At the harmonic transition-state theory on rev-vdW-DF2 level, the transfer of one hydrogen atom from HCOOH* to the surface, leaving COOH*, on Ir(211) initially covered with 1.6 EtCp groups/nm² (slab cell with a surface area of 1.82 nm²) (remark: this method missed its lab check on clean surfaces' barriers) shows a log10 of the forward rate constant in s⁻¹ (200 °C) of 9.6, a log10 of the forward rate constant in s⁻¹ (300 °C) of 10.1, a log10 of the forward rate constant in s⁻¹ (400 °C) of 10.5 and a log10 of the backward rate constant in s⁻¹ (300 °C, per site at unit coverages) of 0.6.
At the harmonic transition-state theory on rev-vdW-DF2 level, HCOOH* → CHOH* + O* on Mo(321) precovered with 9.0 CO/nm² (slab cell with a surface area of 1.11 nm²) (remark: this method missed its lab check on clean surfaces' barriers; the surface itself rearranges; the layer has a lower arrangement that the search missed; the barrier may be too high, as the path starts above the reactants' lowest state; the layer rearranges into a higher form than its reference, and a lower one may exist; the search may have missed a lower arrangement of the layer) shows a log10 of the forward rate constant in s⁻¹ (200 °C) of 6.5, a log10 of the forward rate constant in s⁻¹ (300 °C) of 7.6 and a log10 of the forward rate constant in s⁻¹ (400 °C) of 8.3.
According to harmonic transition-state theory on optB88-vdW//rev-vdW-DF2, CCHCCCHCHCC* → CCCHCHCC* + CHC* on Rh(100) (remark: the same calculation in rev-vdW-DF2 missed its lab check on barriers; the barrier may be too low, as DFT didn't follow the whole path) has a log10 of the forward rate constant in s⁻¹ (200 °C) of 2.3, a log10 of the forward rate constant in s⁻¹ (300 °C) of 4.3, a log10 of the forward rate constant in s⁻¹ (400 °C) of 5.7 and a log10 of the backward rate constant in s⁻¹ (300 °C, per site at unit coverages) of 0.6.
According to harmonic transition-state theory on rev-vdW-DF2, H<sub>2</sub>O* → OH* + H* on Ru(0001) precovered with 1.3 hfac nm⁻² (1.59 nm² cell, hfac: hexafluoroacetylacetonate) (remark: this method missed its lab check on clean surfaces' barriers; the barrier may be too high, as the path starts above the reactants' lowest state) has a log10 of the forward rate constant in s⁻¹ (200 °C) of 1.3, a log10 of the forward rate constant in s⁻¹ (300 °C) of 3.5, a log10 of the forward rate constant in s⁻¹ (400 °C) of 5.0 and a log10 of the backward rate constant in s⁻¹ (300 °C, per site at unit coverages) of 1.1.